Formula, Symmetry, Functional, Remark, Heat of formation [eV/atom], measured
NiAg, P4/mmm, GGA-PBEsol, -, 0.3, -
K4SnS4, P-43m, GGA-PBE, -, -0.9, -
HoIr2Sn2, I4/mmm, MACE-MPA-0 (machine-learned potential), -, -0.4, -
CdBi2O6, P42/mnm, PW91, doubtful: it includes the strain energy of another functional's geometry, -0.9, -
moncheite (platinum ditelluride), -, SevenNet-0 (machine-learned potential), -, -0.4, formation enthalpy -14 kcal/mol (298 K)
WMoP3Sb, Cm, GGA-PBEsol, -, -0.3, -
SnSiN2O, Cc, GGA-PBEsol, doubtful: it includes the strain energy of another functional's geometry, -1.0, -
K6MnCl8, Fm-3m, GGA-PBE, -, -1.8, -
ordered Zr0.5Ti0.5S2, P-4m2, LAK, doubtful: it includes the strain energy of another functional's geometry, -1.3, -
Li6AsPO8, P23, SevenNet-0 (machine-learned potential), -, -2.1, -
Ga4Te2SeS, P3m1, PET-OMat-S+D3(BJ) (machine-learned potential), -, -0.4, -
NaLiNb2O6, R3, BLYP, -, -2.8, -